Relaxed structures from a DFT study of these cases:
- a Si vacancy with added 2 H near the interface of nitrided SiO2 on 4H-SiC(11-20)
- a Si vacancy near the interface of nitrided SiO2 on 4H-SiC(11-20)

They can include metastable forms and reference structures, such as a clean host or a free molecule. Learned potentials proposed many of the starting structures, and made any amorphous part.

A periodic cell (C68H6N12O60Si106, charge +3, net moment 1 μB), relaxed in r2SCAN:
252
Lattice="10.6618 0 0 0 10.0772 0 0.2082 1.0451 27.3764" pbc="T T T"
Si 2.646 0.169 0.576
C 2.731 2.129 0.556
Si 0.951 2.874 0.62
Si 8.028 0.406 0.705
Si 9.948 5.387 0.655
Si 6.208 7.818 0.7
C 6.311 9.692 0.707
Si 6.271 2.857 0.769
Si 4.59 5.291 0.761
Si 0.943 7.837 0.757
N 7.853 2.154 0.917
N 0.873 4.637 0.858
N 6.212 4.608 0.905
N 4.635 7.04 0.915
N 10.019 7.134 0.906
N 1.019 9.6 0.866
C 0.047 2.126 2.136
C 8.943 4.668 2.124
C 3.623 9.658 2.136
Si 0.082 0.239 2.169
Si 5.385 0.265 2.2
Si 3.58 2.743 2.187
Si 8.912 2.78 2.17
C 3.59 4.641 2.22
Si 1.818 5.273 2.194
Si 7.167 5.29 2.192
C 1.879 7.152 2.228
C 7.209 7.173 2.165
Si 3.653 7.755 2.2
Si 8.988 7.802 2.176
C 8.967 9.702 2.159
C 5.355 2.147 2.25
Si 2.729 0.217 3.711
Si 8.078 0.249 3.734
C 2.704 2.116 3.729
Si 0.918 2.75 3.717
Si 9.822 5.285 3.719
Si 6.307 7.799 3.739
C 6.291 9.69 3.747
C 8.071 2.151 3.758
Si 6.271 2.768 3.762
C 0.943 4.64 3.754
C 6.295 4.661 3.767
Si 4.494 5.274 3.756
C 4.523 7.173 3.775
C 9.834 7.182 3.761
Si 0.965 7.793 3.756
C 0.945 9.683 3.755
Si 0.068 0.238 5.29
Si 5.402 0.238 5.292
C 0.059 2.131 5.284
C 5.39 2.132 5.301
Si 3.602 2.75 5.274
Si 8.942 2.762 5.289
C 3.615 4.638 5.295
C 8.95 4.65 5.281
Si 1.83 5.271 5.286
Si 7.168 5.285 5.294
C 1.846 7.167 5.302
C 7.178 7.177 5.304
Si 3.627 7.795 5.294
Si 8.956 7.801 5.295
C 3.62 9.684 5.281
C 8.949 9.688 5.294
C 2.725 2.13 6.829
C 8.058 2.135 6.84
Si 0.946 2.756 6.819
Si 6.278 2.759 6.828
C 0.951 4.643 6.833
C 6.285 4.65 6.84
Si 4.502 5.275 6.826
Si 9.837 5.28 6.819
C 4.509 7.171 6.843
C 9.839 7.174 6.844
Si 0.955 7.795 6.83
Si 6.286 7.797 6.845
C 0.952 9.683 6.847
Si 2.729 10.315 6.823
Si 8.063 10.319 6.833
C 6.284 9.684 6.858
C 5.39 2.129 8.37
C 10.723 2.131 8.371
Si 3.611 2.757 8.366
Si 8.949 2.758 8.367
C 3.616 4.644 8.368
C 8.951 4.646 8.368
Si 1.838 5.274 8.362
Si 7.177 5.282 8.367
C 1.84 7.17 8.373
C 7.179 7.178 8.409
Si 3.618 7.795 8.369
Si 8.954 7.797 8.376
C 3.614 9.684 8.383
C 8.948 9.685 8.388
Si 0.064 10.317 8.382
Si 5.387 10.317 8.391
C 2.721 2.131 9.923
C 8.053 2.133 9.921
Si 0.944 2.753 9.905
Si 6.279 2.769 9.88
C 0.952 4.643 9.909
C 6.286 4.645 9.899
Si 4.509 5.274 9.891
Si 9.839 5.268 9.9
C 4.523 7.171 9.903
C 9.831 7.167 9.929
Si 0.967 7.789 9.91
Si 2.731 10.317 9.919
Si 8.057 10.323 9.911
Si 6.284 7.786 9.951
C 0.947 9.678 9.95
C 6.287 9.684 9.99
C 5.383 2.188 11.42
Si 8.948 2.751 11.446
C 3.632 4.66 11.434
Si 7.168 5.234 11.432
Si 1.851 5.269 11.433
C 1.891 7.178 11.429
Si 3.698 7.789 11.448
C 10.719 2.123 11.456
Si 3.586 2.78 11.456
C 8.947 4.632 11.451
Si 8.951 7.773 11.464
C 3.628 9.691 11.488
C 8.907 9.673 11.472
Si 10.738 10.309 11.5
Si 5.365 10.414 11.468
C 7.129 7.125 11.561
C 6.35 7.529 12.856
H 6.384 8.612 12.935
C 2.686 2.147 13.044
Si 0.913 2.729 13.02
Si 6.261 2.771 12.966
C 0.958 4.63 12.989
C 6.288 4.616 12.996
Si 4.516 5.267 12.98
Si 9.871 5.262 12.962
C 4.787 7.143 12.968
C 9.916 7.157 12.977
Si 1.057 7.794 12.982
Si 2.712 10.342 13.017
Si 8.201 10.389 13.022
C 8.039 2.144 13.051
C 0.962 9.675 13.098
N 2.161 7.114 14.183
N 7.207 7.12 14.15
Si 5.37 10.537 14.247
N 10.593 2.005 14.334
N 5.256 2.19 14.275
N 3.523 4.639 14.305
N 9.015 9.588 14.34
Si 7.237 5.246 14.44
Si 1.923 5.397 14.415
Si 3.754 7.809 14.419
Si 8.972 7.839 14.39
C 3.735 9.676 14.416
Si 3.646 2.895 14.479
C 9.007 4.659 14.542
Si 9.021 2.763 14.572
Si 10.652 10.341 14.599
H 6.652 7.471 14.941
H 3.333 10.002 15.39
O 6.419 9.976 15.35
O 0.902 5.277 15.702
O 9.482 7.111 15.749
H 8.423 2.259 15.823
O 6.447 5.01 15.798
O 4.386 7.312 15.821
Si 9.953 5.516 15.938
O 3.127 2.531 15.976
O 0.479 9.866 16.075
Si 6.451 10.021 16.992
O 4.152 4.68 17.114
Si 5.727 5.056 17.25
Si 3.332 3.312 17.416
O 9.518 5.039 17.399
Si 4.684 7.621 17.396
O 6.407 1.46 17.479
O 5.185 9.155 17.486
O 7.815 9.354 17.477
Si 0.556 9.972 17.731
O 5.856 6.572 17.785
O 0.366 1.447 18.082
O 1.895 3.563 18.066
O 6.43 3.971 18.19
O 3.401 7.374 18.321
O 1.991 9.493 18.28
O 4.246 2.455 18.439
O 10.096 9.095 18.502
Si 5.862 2.506 18.588
Si 8.538 9.24 18.936
Si 0.932 2.645 19.005
Si 9.86 5.004 18.997
O 0.422 6.03 19.278
Si 2.772 8.502 19.31
O 10.304 3.515 19.422
O 7.881 7.972 19.681
O 8.6 5.466 19.899
O 8.295 10.536 19.874
O 4.035 9.211 20.016
O 6.344 2.205 20.068
O 1.802 2.127 20.25
O 1.802 7.885 20.441
Si 0.655 6.786 20.704
Si 8.42 6.864 20.731
Si 7.242 1.151 20.906
O 9.892 7.419 21.166
Si 4.601 9.738 21.441
O 6.187 10.106 21.432
O 3.764 1.001 21.731
Si 2.37 1.796 21.718
O 1.029 5.712 21.857
O 8.066 1.961 22.039
O 7.459 6.651 22
O 1.207 0.934 22.455
O 4.314 8.582 22.531
O 2.688 3.121 22.597
O 9.701 4.096 22.603
O 7.022 4.22 22.877
Si 8.336 3.265 22.979
Si 0.194 5.138 23.127
Si 6.848 5.79 23.253
O 5.313 6.294 23.535
Si 4.951 7.867 23.829
O 10.196 6.343 23.954
O 6.402 8.518 24.06
Si 1.036 10.826 24.052
Si 2.336 3.369 24.156
O 1.23 4.526 24.197
O 10.147 10.71 24.426
O 8.577 2.768 24.513
O 1.911 9.567 24.528
O 7.7 5.968 24.635
O 1.668 2.043 24.801
O 8.902 8.242 25.045
O 7.571 10.51 25.032
O 3.611 3.735 25.072
Si 9.106 6.641 25.082
O 4.024 8.204 25.134
Si 8.903 1.331 25.165
Si 7.448 8.919 25.189
Si 2.865 9.153 25.753
Si 4.051 3.994 26.591
O 9.537 6.115 26.567
O 6.932 8.389 26.631
O 3.405 10.474 26.617
O 9.182 1.344 26.765
O 5.6 3.473 26.831
H 0.407 3.607 26.77
O 4.112 5.62 26.842
O 1.911 8.354 26.803
H 5.983 11.078 27.186

A periodic cell (C68H6N12O60Si106, charge +3, net moment 1 μB), relaxed in r2SCAN:
252
Lattice="10.6618 0 0 0 10.0772 0 0.2082 1.0451 27.3764" pbc="T T T"
Si 2.635 0.17 0.586
C 2.727 2.127 0.558
Si 0.953 2.876 0.622
Si 8.02 0.393 0.713
Si 9.954 5.383 0.662
Si 6.196 7.812 0.696
C 6.305 9.684 0.699
Si 6.272 2.848 0.767
N 0.877 4.638 0.849
Si 4.591 5.281 0.764
Si 0.935 7.84 0.758
N 7.856 2.143 0.907
N 6.214 4.599 0.894
N 4.627 7.031 0.911
N 10.013 7.131 0.898
N 1.008 9.601 0.854
C 0.046 2.122 2.131
C 8.938 4.661 2.117
C 7.206 7.166 2.15
C 3.62 9.653 2.128
Si 0.076 0.235 2.159
Si 5.377 0.258 2.187
C 5.351 2.14 2.242
Si 3.586 2.738 2.188
Si 8.917 2.772 2.159
C 3.586 4.635 2.217
Si 1.824 5.268 2.187
Si 7.17 5.279 2.181
C 1.876 7.148 2.217
Si 3.646 7.748 2.196
Si 8.981 7.794 2.166
C 8.964 9.694 2.156
Si 2.722 0.211 3.697
Si 8.072 0.241 3.718
C 2.699 2.11 3.728
C 8.068 2.142 3.747
Si 0.924 2.745 3.706
Si 6.276 2.759 3.746
C 0.939 4.636 3.746
Si 4.499 5.266 3.746
Si 9.827 5.274 3.704
C 9.835 7.175 3.746
Si 0.961 7.786 3.739
Si 6.301 7.791 3.716
C 0.942 9.678 3.742
C 6.29 9.682 3.73
C 6.288 4.652 3.755
C 4.521 7.167 3.769
Si 0.065 0.231 5.268
Si 5.395 0.231 5.256
C 0.056 2.124 5.277
C 5.385 2.123 5.29
Si 3.605 2.741 5.26
Si 8.945 2.751 5.269
C 3.609 4.631 5.294
C 8.945 4.64 5.269
Si 1.833 5.263 5.267
Si 7.171 5.27 5.268
C 1.849 7.16 5.289
C 7.182 7.165 5.279
Si 3.623 7.788 5.276
Si 8.958 7.791 5.264
C 3.618 9.676 5.272
C 8.949 9.678 5.279
C 2.722 2.123 6.829
C 8.052 2.122 6.826
Si 0.946 2.746 6.801
Si 6.276 2.745 6.804
C 0.95 4.634 6.827
C 6.278 4.634 6.822
Si 4.503 5.263 6.811
Si 9.84 5.265 6.79
C 4.512 7.161 6.841
C 9.85 7.16 6.815
Si 0.963 7.787 6.803
Si 6.28 7.792 6.787
C 0.952 9.674 6.834
C 6.28 9.674 6.823
Si 2.725 10.308 6.801
Si 8.059 10.309 6.798
Si 8.943 2.739 8.341
Si 1.84 5.263 8.343
Si 7.176 5.253 8.324
Si 8.969 7.786 8.319
Si 5.382 10.303 8.335
C 5.385 2.12 8.366
C 10.718 2.121 8.363
Si 3.606 2.746 8.355
C 3.616 4.636 8.376
C 8.947 4.626 8.351
C 7.196 7.147 8.351
C 1.856 7.159 8.366
Si 3.625 7.795 8.351
C 3.61 9.678 8.379
C 8.947 9.67 8.363
Si 10.723 10.308 8.354
Si 6.28 7.796 9.803
C 2.711 2.133 9.93
C 8.042 2.111 9.906
Si 0.931 2.741 9.89
Si 6.269 2.732 9.884
C 0.951 4.631 9.903
C 6.28 4.645 9.887
Si 9.845 5.246 9.861
Si 4.502 5.266 9.89
C 9.856 7.142 9.867
C 4.543 7.163 9.948
Si 0.98 7.791 9.881
C 0.939 9.675 9.936
C 6.285 9.651 9.915
Si 2.717 10.315 9.906
Si 8.054 10.3 9.874
C 5.377 2.108 11.435
C 10.69 2.113 11.449
Si 8.908 2.719 11.437
C 8.946 4.622 11.431
Si 1.83 5.274 11.418
Si 7.196 5.262 11.378
C 1.873 7.18 11.433
Si 8.973 7.739 11.358
Si 5.378 10.265 11.437
Si 3.591 2.756 11.458
C 3.617 4.671 11.471
Si 3.669 7.823 11.474
C 8.902 9.631 11.452
C 3.588 9.7 11.48
Si 10.706 10.293 11.468
Si 9.822 5.269 12.948
Si 4.543 5.381 12.934
C 9.856 7.171 12.93
Si 7.967 10.271 12.931
C 7.975 2.091 13.022
Si 0.866 2.726 13.007
Si 6.227 2.763 12.954
C 0.924 4.631 12.982
C 6.26 4.676 12.953
Si 0.995 7.807 12.956
C 6.233 9.515 13.015
Si 2.698 10.343 13.028
C 2.648 2.161 13.058
C 4.699 7.288 13.085
C 0.92 9.686 13.099
C 6.089 7.977 13.296
N 7.148 7.257 14.022
N 2.028 7.126 14.218
N 10.541 2.033 14.332
N 5.228 2.141 14.265
Si 8.818 7.775 14.327
N 3.514 4.676 14.378
Si 1.771 5.43 14.414
Si 7.151 5.447 14.374
N 8.937 9.602 14.4
Si 5.343 10.443 14.419
Si 3.633 2.798 14.49
Si 8.933 2.773 14.523
C 8.914 4.697 14.512
Si 3.597 7.857 14.52
C 3.629 9.715 14.535
Si 10.658 10.381 14.595
H 8.381 9.864 15.231
H 3.945 4.985 15.269
H 3.118 10.06 15.445
O 6.402 10.128 15.596
O 6.358 5.075 15.727
O 0.808 5.253 15.716
O 9.401 7.109 15.694
H 8.364 2.263 15.791
Si 9.848 5.52 15.93
O 4.149 7.275 15.923
O 3.143 2.543 16.017
O 0.396 9.904 16.093
O 4.156 4.689 17.054
Si 5.746 5.086 17.226
Si 6.365 10.025 17.207
O 9.438 5.086 17.409
Si 3.32 3.343 17.462
Si 4.596 7.596 17.464
O 5.084 9.129 17.567
O 7.762 9.362 17.59
O 6.342 1.43 17.764
O 5.819 6.586 17.789
Si 0.525 9.994 17.761
O 0.395 1.478 18.091
O 1.873 3.614 18.065
O 6.437 3.998 18.162
O 1.953 9.441 18.254
O 3.375 7.326 18.462
O 4.224 2.586 18.557
O 10.057 9.161 18.564
Si 5.841 2.6 18.738
Si 0.913 2.693 19.021
Si 9.809 5.047 19.006
Si 8.509 9.295 19.042
O 0.374 6.068 19.294
O 10.266 3.551 19.399
Si 2.718 8.511 19.365
O 7.848 8.032 19.783
O 8.551 5.507 19.907
O 8.256 10.619 19.931
O 3.948 9.291 20.044
O 6.353 2.388 20.221
O 1.785 2.186 20.262
O 1.735 7.924 20.493
Si 0.613 6.795 20.742
Si 8.382 6.88 20.789
Si 7.211 1.23 20.985
O 9.856 7.424 21.214
O 6.132 10.172 21.414
Si 4.551 9.787 21.469
Si 2.334 1.847 21.744
O 3.733 1.058 21.773
O 0.998 5.704 21.868
O 7.419 6.642 22.039
O 8.056 1.964 22.141
O 1.172 0.968 22.453
O 4.298 8.601 22.528
O 2.639 3.177 22.611
O 9.68 4.107 22.641
O 6.997 4.224 22.939
Si 8.321 3.287 23.061
Si 10.832 5.154 23.162
Si 6.814 5.797 23.308
O 5.28 6.311 23.56
Si 4.933 7.891 23.838
O 10.16 6.37 23.952
O 6.389 8.541 24.041
Si 1.01 10.847 24.055
Si 2.312 3.4 24.184
O 1.213 4.566 24.235
O 10.12 10.725 24.413
O 1.901 9.595 24.515
O 8.578 2.799 24.588
O 7.676 5.99 24.673
O 1.632 2.069 24.799
O 8.883 8.266 25.044
O 7.55 10.531 25.024
O 3.603 3.737 25.078
Si 9.088 6.666 25.105
O 4.005 8.232 25.13
Si 8.891 1.334 25.19
Si 7.426 8.939 25.187
Si 2.844 9.178 25.756
Si 4.048 3.988 26.603
O 9.539 6.122 26.568
O 6.9 8.39 26.613
O 3.392 10.492 26.61
O 9.183 1.306 26.779
O 5.599 3.466 26.825
H 0.407 3.606 26.773
O 4.113 5.615 26.84
O 1.891 8.367 26.789
H 5.975 11.077 27.184

A periodic cell (C68H6N12O60Si106, charge +2), relaxed in r2SCAN:
252
Lattice="10.6618 0 0 0 10.0772 0 0.2082 1.0451 27.3764" pbc="T T T"
Si 2.639 0.168 0.589
C 2.73 2.129 0.558
Si 0.955 2.879 0.627
Si 8.02 0.399 0.717
Si 9.955 5.384 0.67
Si 6.2 7.815 0.703
C 6.307 9.688 0.7
Si 6.274 2.852 0.775
Si 4.592 5.285 0.769
Si 0.939 7.84 0.764
N 7.858 2.149 0.909
N 0.879 4.641 0.851
N 6.216 4.604 0.897
N 4.628 7.036 0.909
N 10.013 7.134 0.899
N 1.01 9.603 0.851
C 0.047 2.127 2.132
C 8.939 4.667 2.122
C 3.622 9.658 2.128
Si 0.078 0.238 2.163
Si 5.379 0.263 2.193
C 5.353 2.146 2.245
Si 3.588 2.743 2.193
Si 8.918 2.776 2.168
C 3.587 4.64 2.218
Si 1.824 5.272 2.194
Si 7.17 5.284 2.189
C 1.877 7.153 2.22
C 7.207 7.171 2.152
Si 3.648 7.752 2.201
Si 8.982 7.798 2.172
C 8.966 9.699 2.156
Si 2.722 0.218 3.701
Si 8.073 0.247 3.726
C 2.7 2.117 3.728
Si 0.924 2.751 3.713
C 0.94 4.643 3.748
Si 9.827 5.282 3.715
C 9.834 7.182 3.75
Si 0.96 7.793 3.746
Si 6.302 7.797 3.724
C 0.942 9.685 3.742
C 6.29 9.69 3.732
C 8.069 2.149 3.751
Si 6.277 2.766 3.755
C 6.29 4.66 3.76
Si 4.5 5.274 3.752
C 4.521 7.174 3.768
Si 0.063 0.239 5.274
Si 5.395 0.239 5.264
C 0.056 2.132 5.278
C 5.386 2.134 5.293
Si 3.605 2.751 5.266
Si 8.945 2.76 5.28
C 3.611 4.641 5.293
C 8.945 4.649 5.275
Si 1.833 5.272 5.275
Si 7.171 5.281 5.28
C 1.846 7.169 5.29
C 7.18 7.176 5.279
Si 3.623 7.797 5.282
Si 8.954 7.798 5.276
C 3.616 9.685 5.268
C 8.947 9.687 5.283
C 2.723 2.135 6.827
C 8.052 2.133 6.833
Si 0.946 2.756 6.807
Si 6.276 2.758 6.816
C 0.951 4.644 6.828
C 6.282 4.647 6.831
Si 4.505 5.278 6.816
Si 9.839 5.276 6.805
C 4.51 7.175 6.834
C 9.844 7.17 6.824
Si 0.958 7.795 6.812
Si 6.284 7.799 6.802
C 0.948 9.684 6.833
C 6.277 9.686 6.822
Si 2.723 10.319 6.803
Si 8.054 10.317 6.81
Si 1.844 5.275 8.348
Si 7.177 5.279 8.346
Si 8.952 7.789 8.34
Si 5.386 10.314 8.345
C 5.388 2.134 8.37
C 10.718 2.13 8.363
Si 3.611 2.765 8.356
Si 8.942 2.751 8.356
C 8.949 4.639 8.362
C 3.622 4.653 8.37
C 1.854 7.171 8.361
C 7.174 7.174 8.35
Si 3.627 7.804 8.356
C 3.605 9.694 8.37
C 8.938 9.678 8.371
Si 10.712 10.316 8.358
C 8.044 2.118 9.916
C 2.716 2.158 9.923
Si 0.933 2.751 9.894
Si 6.274 2.768 9.886
C 0.959 4.638 9.904
C 6.292 4.661 9.909
Si 4.516 5.29 9.89
Si 9.845 5.257 9.883
C 4.535 7.187 9.931
C 9.851 7.154 9.886
Si 0.957 7.791 9.872
Si 6.317 7.775 9.89
C 0.925 9.682 9.927
C 6.274 9.666 9.917
Si 2.694 10.342 9.886
Si 8.042 10.306 9.892
N 7.286 7.093 11.266
C 10.698 2.107 11.45
C 5.389 2.165 11.441
C 8.942 4.613 11.45
Si 1.863 5.267 11.418
Si 7.195 5.306 11.409
C 1.848 7.174 11.412
Si 8.948 7.737 11.392
Si 3.597 7.856 11.406
C 3.557 9.732 11.443
Si 5.326 10.344 11.381
Si 8.915 2.712 11.453
Si 3.601 2.796 11.459
C 3.667 4.704 11.461
C 8.902 9.625 11.471
Si 10.693 10.287 11.471
Si 9.889 5.208 12.944
C 9.867 7.107 12.934
C 6.133 9.57 12.939
C 2.675 2.161 13.046
Si 0.901 2.704 13.001
Si 6.268 2.795 12.986
C 0.977 4.609 12.974
C 6.354 4.745 13.032
Si 4.569 5.367 13.01
C 4.605 7.363 12.981
Si 0.991 7.759 12.956
Si 7.971 10.203 12.973
Si 2.677 10.36 12.998
C 7.994 2.047 13.053
C 5.839 8.129 13.129
C 0.921 9.641 13.081
H 6.615 7.604 13.681
N 2.043 7.094 14.218
N 10.588 1.939 14.318
N 5.239 2.163 14.266
N 3.567 4.668 14.296
Si 1.944 5.349 14.4
N 8.928 9.446 14.431
Si 5.281 10.494 14.412
Si 9.008 2.68 14.542
Si 3.655 2.911 14.471
Si 7.409 5.375 14.508
Si 8.928 7.49 14.473
Si 3.548 7.889 14.53
C 3.589 9.741 14.519
C 9.1 4.562 14.567
Si 10.666 10.292 14.579
H 8.416 9.721 15.279
H 3.062 10.117 15.406
O 6.363 10.08 15.543
O 1.041 5.071 15.739
H 8.438 2.16 15.808
O 6.521 5.061 15.813
O 9.813 6.993 15.764
O 4.229 7.35 15.887
O 3.15 2.571 15.988
Si 10.104 5.368 15.965
O 0.418 9.862 16.093
O 4.189 4.71 17.1
Si 5.767 5.09 17.241
Si 6.389 10.037 17.162
Si 3.352 3.359 17.423
O 9.617 4.928 17.426
Si 4.636 7.618 17.446
O 7.786 9.353 17.538
O 5.123 9.154 17.599
O 6.418 1.455 17.691
Si 0.545 9.977 17.747
O 5.851 6.606 17.777
O 0.414 1.46 18.096
O 1.92 3.588 18.098
O 6.446 4.015 18.218
O 1.973 9.443 18.261
O 3.408 7.346 18.44
O 4.253 2.529 18.485
O 10.076 9.139 18.548
Si 5.859 2.583 18.696
Si 0.983 2.645 19.038
Si 9.906 4.978 19.031
Si 8.523 9.262 18.997
O 0.445 6.032 19.311
Si 2.748 8.514 19.358
O 10.364 3.505 19.508
O 7.879 7.984 19.731
O 8.62 5.467 19.884
O 8.256 10.572 19.907
O 3.965 9.3 20.058
O 6.336 2.313 20.187
O 1.869 2.094 20.256
O 1.772 7.919 20.492
Si 0.654 6.787 20.744
Si 8.42 6.845 20.749
Si 7.222 1.193 20.961
O 9.883 7.405 21.194
O 6.165 10.132 21.439
Si 4.58 9.759 21.486
O 3.774 1.023 21.848
Si 2.374 1.807 21.759
O 1.035 5.714 21.891
O 7.447 6.614 22.001
O 8.08 1.956 22.096
O 1.191 0.947 22.462
O 4.318 8.557 22.526
O 2.653 3.155 22.611
O 9.698 4.11 22.632
O 7.017 4.207 22.913
Si 8.343 3.271 23.029
Si 0.191 5.149 23.165
Si 6.843 5.781 23.279
O 5.309 6.287 23.551
Si 4.949 7.863 23.843
O 10.19 6.366 23.964
O 6.402 8.518 24.047
Si 1.029 10.828 24.064
Si 2.327 3.382 24.185
O 1.222 4.542 24.237
O 10.14 10.708 24.426
O 1.919 9.575 24.52
O 8.594 2.778 24.555
O 7.704 5.973 24.646
O 1.654 2.05 24.806
O 8.893 8.254 25.046
O 7.564 10.518 25.009
O 3.615 3.732 25.079
Si 9.105 6.655 25.106
O 4.018 8.212 25.132
Si 8.902 1.324 25.185
Si 7.437 8.928 25.191
Si 2.86 9.162 25.766
Si 4.053 3.989 26.608
O 9.54 6.117 26.573
O 6.909 8.393 26.618
O 3.4 10.483 26.613
O 9.177 1.313 26.774
O 5.604 3.469 26.828
H 0.413 3.61 26.775
O 4.118 5.617 26.84
O 1.898 8.361 26.796
H 5.975 11.081 27.186
